| crystal | case | theory | remark | result |
|---|---|---|---|---|
| isolated neutral Cu–Ag atom pair | lowest state identified, atoms colliding head-on, vs. initial relative kinetic energy | scalar-relativistic PBE0 | not checked against measurements | distance of closest approach (at 1000 eV) 0.614 Å; distance of closest approach (at 3000 eV) 0.4435 Å |
| isolated neutral Rb–Nb atom pair | lowest state identified, atoms colliding head-on, vs. initial relative kinetic energy | scalar-relativistic r2SCAN | not checked against measurements | distance of closest approach (at 1000 eV) 0.642 Å; distance of closest approach (at 3000 eV) 0.4612 Å |
| an isolated pair of neutral H and Cs atoms | lowest electronic state found, head-on collision, by centre-of-mass energy | scalar-relativistic ωB97M-V | not checked against measurements | distance of closest approach (at 1000 eV) 0.214 Å; distance of closest approach (at 3000 eV) 0.1138 Å |
| isolated neutral F–Tl atom pair | lowest state identified, atoms colliding head-on, vs. initial relative kinetic energy | scalar-relativistic ωB97M-V | not checked against measurements; lacks spin-orbit coupling, which matters here | distance of closest approach (at 1 eV) 1.543 Å; distance of closest approach (at 3 eV) 1.494 Å; distance of closest approach (at 10 eV) 1.379 Å; distance of closest approach (at 30 eV) 1.210 Å; distance of closest approach (at 100 eV) 0.968 Å |
| isolated neutral Sn–Ta atom pair | lowest state identified, atoms colliding head-on, vs. initial relative kinetic energy | scalar-relativistic ωB97M-V | not checked against measurements | distance of closest approach (at 300 eV) 0.983 Å; distance of closest approach (at 1000 eV) 0.738 Å; distance of closest approach (at 3000 eV) 0.543 Å |
| isolated neutral C–Pd atom pair | lowest state identified, atoms colliding head-on, vs. initial relative kinetic energy | scalar-relativistic MP2 | not checked against measurements | distance of closest approach (at 1 eV) 1.290 Å; distance of closest approach (at 3 eV) 1.247 Å; distance of closest approach (at 10 eV) 1.145 Å; distance of closest approach (at 30 eV) 0.994 Å; distance of closest approach (at 100 eV) 0.797 Å; distance of closest approach (at 300 eV) 0.614 Å |
| isolated neutral B–K atom pair | lowest state identified, atoms colliding head-on, vs. initial relative kinetic energy | scalar-relativistic LDA | not checked against measurements | distance of closest approach (at 1 eV) 1.738 Å; distance of closest approach (at 3 eV) 1.532 Å; distance of closest approach (at 10 eV) 1.225 Å; distance of closest approach (at 30 eV) 0.977 Å; distance of closest approach (at 100 eV) 0.726 Å; distance of closest approach (at 300 eV) 0.487 Å |
| isolated neutral Au–Hg atom pair | lowest state identified, atoms colliding head-on, vs. initial relative kinetic energy | scalar-relativistic PBE0 | not checked against measurements | distance of closest approach (at 1000 eV) 0.798 Å; distance of closest approach (at 3000 eV) 0.599 Å |
| an isolated pair of neutral In and Bi atoms | lowest electronic state found, head-on collision, by centre-of-mass energy | scalar-relativistic ωB97M-V | not checked against measurements; lacks spin-orbit coupling, which matters here | distance of closest approach (at 1 eV) 2.202 Å; distance of closest approach (at 3 eV) 2.054 Å; distance of closest approach (at 10 eV) 1.819 Å; distance of closest approach (at 30 eV) 1.569 Å; distance of closest approach (at 100 eV) 1.288 Å |
| Pd + Pd system (two neutral atoms in free space) | lowest state identified, atoms colliding head-on, vs. initial relative kinetic energy | scalar-relativistic ωB97M-V | not checked against measurements | distance of closest approach (at 1 eV) 2.086 Å; distance of closest approach (at 3 eV) 1.926 Å; distance of closest approach (at 10 eV) 1.681 Å; distance of closest approach (at 30 eV) 1.445 Å; distance of closest approach (at 100 eV) 1.172 Å; distance of closest approach (at 300 eV) 0.927 Å |
| isolated neutral Li–V atom pair | lowest state identified, atoms colliding head-on, vs. initial relative kinetic energy | scalar-relativistic CCSD(T) | not checked against measurements | distance of closest approach (at 3000 eV) 0.1415 Å |
| isolated neutral Al–Pb atom pair | lowest state identified, atoms colliding head-on, vs. initial relative kinetic energy | scalar-relativistic r2SCAN | not checked against measurements | distance of closest approach (at 300 eV) 0.826 Å; distance of closest approach (at 1000 eV) 0.579 Å; distance of closest approach (at 3000 eV) 0.402 Å |
| isolated neutral K–Cd atom pair | lowest state identified, atoms colliding head-on, vs. initial relative kinetic energy | scalar-relativistic Hartree-Fock | not checked against measurements | distance of closest approach (at 1 eV) 2.766 Å; distance of closest approach (at 3 eV) 2.286 Å; distance of closest approach (at 10 eV) 1.795 Å; distance of closest approach (at 30 eV) 1.434 Å; distance of closest approach (at 100 eV) 1.090 Å; distance of closest approach (at 300 eV) 0.825 Å |
| isolated neutral Au–Tl atom pair | lowest state identified, atoms colliding head-on, vs. initial relative kinetic energy | scalar-relativistic ωB97M-V | not checked against measurements; lacks spin-orbit coupling, which matters here | distance of closest approach (at 1 eV) 2.069 Å; distance of closest approach (at 3 eV) 1.982 Å; distance of closest approach (at 10 eV) 1.811 Å; distance of closest approach (at 30 eV) 1.596 Å; distance of closest approach (at 100 eV) 1.319 Å |
| an isolated pair of neutral Zr atoms | lowest electronic state found, head-on collision, by centre-of-mass energy | scalar-relativistic Hartree-Fock | not checked against measurements | distance of closest approach (at 3000 eV) 0.4665 Å |
| isolated neutral Cu–W atom pair | lowest state identified, atoms colliding head-on, vs. initial relative kinetic energy | scalar-relativistic Hartree-Fock | not checked against measurements; lacks spin-orbit coupling, which matters here | distance of closest approach (at 1 eV) 2.196 Å; distance of closest approach (at 3 eV) 1.955 Å; distance of closest approach (at 10 eV) 1.646 Å; distance of closest approach (at 30 eV) 1.358 Å; distance of closest approach (at 100 eV) 1.084 Å |
| an isolated pair of neutral Zr and Cd atoms | lowest electronic state found, head-on collision, by centre-of-mass energy | scalar-relativistic Hartree-Fock | not checked against measurements | distance of closest approach (at 1 eV) 2.509 Å; distance of closest approach (at 3 eV) 2.207 Å; distance of closest approach (at 10 eV) 1.844 Å; distance of closest approach (at 30 eV) 1.515 Å; distance of closest approach (at 100 eV) 1.186 Å; distance of closest approach (at 300 eV) 0.930 Å |
| isolated neutral Al–Ar atom pair | lowest state identified, atoms colliding head-on, vs. initial relative kinetic energy | scalar-relativistic MP2 | not checked against measurements | distance of closest approach (at 1000 eV) 0.4201 Å |
| isolated neutral Ge–Sb atom pair | lowest state identified, atoms colliding head-on, vs. initial relative kinetic energy | scalar-relativistic ωB97M-V | not checked against measurements | distance of closest approach (at 1000 eV) 0.652 Å; distance of closest approach (at 3000 eV) 0.4645 Å |
| an isolated pair of neutral As and Cs atoms | lowest electronic state found, head-on collision, by centre-of-mass energy | scalar-relativistic r2SCAN | not checked against measurements | distance of closest approach (at 1000 eV) 0.675 Å; distance of closest approach (at 3000 eV) 0.4749 Å |
| an isolated pair of neutral C and La atoms | lowest electronic state found, head-on collision, by centre-of-mass energy | scalar-relativistic LDA | not checked against measurements | distance of closest approach (at 1 eV) 1.392 Å; distance of closest approach (at 3 eV) 1.351 Å; distance of closest approach (at 10 eV) 1.252 Å; distance of closest approach (at 30 eV) 1.099 Å; distance of closest approach (at 100 eV) 0.875 Å; distance of closest approach (at 300 eV) 0.648 Å |
| isolated neutral Ru–Bi atom pair | lowest state identified, atoms colliding head-on, vs. initial relative kinetic energy | scalar-relativistic r2SCAN | not checked against measurements | distance of closest approach (at 300 eV) 1.009 Å; distance of closest approach (at 1000 eV) 0.755 Å; distance of closest approach (at 3000 eV) 0.553 Å |
| isolated neutral C–Fe atom pair | lowest state identified, atoms colliding head-on, vs. initial relative kinetic energy | scalar-relativistic MP2 | not checked against measurements | distance of closest approach (at 100 eV) 0.687 Å; distance of closest approach (at 300 eV) 0.520 Å; distance of closest approach (at 1000 eV) 0.3348 Å; distance of closest approach (at 3000 eV) 0.2075 Å |
| isolated neutral Sr–Os atom pair | lowest state identified, atoms colliding head-on, vs. initial relative kinetic energy | scalar-relativistic CCSD(T) | not checked against measurements; lacks spin-orbit coupling, which matters here | distance of closest approach (at 1 eV) 1.980 Å; distance of closest approach (at 3 eV) 1.845 Å; distance of closest approach (at 10 eV) 1.635 Å; distance of closest approach (at 30 eV) 1.423 Å; distance of closest approach (at 100 eV) 1.172 Å |
| isolated neutral Zn–Lu atom pair | lowest state identified, atoms colliding head-on, vs. initial relative kinetic energy | scalar-relativistic MP2 | not checked against measurements; less sure, as one determinant describes the pair poorly | distance of closest approach (at 3 eV) 2.008 Å |
| isolated neutral Cl–La atom pair | lowest state identified, atoms colliding head-on, vs. initial relative kinetic energy | scalar-relativistic CCSD(T) | not checked against measurements | distance of closest approach (at 1 eV) 1.866 Å; distance of closest approach (at 3 eV) 1.803 Å; distance of closest approach (at 10 eV) 1.653 Å; distance of closest approach (at 30 eV) 1.436 Å; distance of closest approach (at 100 eV) 1.142 Å; distance of closest approach (at 300 eV) 0.854 Å |
| isolated neutral Cr–Bi atom pair | lowest state identified, atoms colliding head-on, vs. initial relative kinetic energy | scalar-relativistic Hartree-Fock | not checked against measurements; lacks spin-orbit coupling, which matters here | distance of closest approach (at 1 eV) 2.336 Å; distance of closest approach (at 3 eV) 2.107 Å; distance of closest approach (at 10 eV) 1.801 Å; distance of closest approach (at 30 eV) 1.499 Å; distance of closest approach (at 100 eV) 1.188 Å |
| an isolated pair of neutral Fe and Ge atoms | lowest electronic state found, head-on collision, by centre-of-mass energy | scalar-relativistic LDA | not checked against measurements | distance of closest approach (at 1000 eV) 0.540 Å; distance of closest approach (at 3000 eV) 0.3832 Å |
| an isolated pair of neutral Rb and Pb atoms | lowest electronic state found, head-on collision, by centre-of-mass energy | scalar-relativistic Hartree-Fock | not checked against measurements | distance of closest approach (at 300 eV) 0.987 Å; distance of closest approach (at 1000 eV) 0.730 Å; distance of closest approach (at 3000 eV) 0.528 Å |
| isolated neutral Ca–Tc atom pair | lowest state identified, atoms colliding head-on, vs. initial relative kinetic energy | scalar-relativistic Hartree-Fock | not checked against measurements | distance of closest approach (at 3 eV) 2.177 Å; distance of closest approach (at 10 eV) 1.655 Å; distance of closest approach (at 30 eV) 1.345 Å; distance of closest approach (at 100 eV) 1.045 Å; distance of closest approach (at 300 eV) 0.809 Å; distance of closest approach (at 1000 eV) 0.575 Å |
| an isolated pair of neutral B and Mn atoms | lowest electronic state found, head-on collision, by centre-of-mass energy | scalar-relativistic Hartree-Fock | not checked against measurements | distance of closest approach (at 3 eV) 1.531 Å; distance of closest approach (at 10 eV) 1.218 Å; distance of closest approach (at 30 eV) 0.929 Å; distance of closest approach (at 100 eV) 0.694 Å; distance of closest approach (at 300 eV) 0.501 Å; distance of closest approach (at 1000 eV) 0.3122 Å |
| isolated neutral Ar–Rb atom pair | lowest state identified, atoms colliding head-on, vs. initial relative kinetic energy | scalar-relativistic r2SCAN | not checked against measurements | distance of closest approach (at 1 eV) 2.503 Å; distance of closest approach (at 3 eV) 2.184 Å; distance of closest approach (at 10 eV) 1.820 Å; distance of closest approach (at 30 eV) 1.468 Å; distance of closest approach (at 100 eV) 1.090 Å; distance of closest approach (at 300 eV) 0.804 Å |